Simulation summary

Q: What does PET-MAD-S 1.6 (machine-learned potential) give for Ga2CO (P3m1) (at 7.5 GPa)?
A: The V/N is 11.8 A^3/atom.

Task: estimate the r²SCAN+D3(BJ) result for Al2NP (Amm2, #38).
Answer: V/N 16.6 A^3/atom

Task: estimate the DFT (PBE) result for defect chalcopyrite CdAl2Te4 (ε_[100] = +1%, uniaxial).
Answer: V/N 33.8 A^3/atom

Task: estimate the PET-OMat-S (machine-learned potential) result for NiZnSe2 (R-3m, #166) (-0.8% isotropic strain within the (0001) plane).
Answer: V/N 17.3 A^3/atom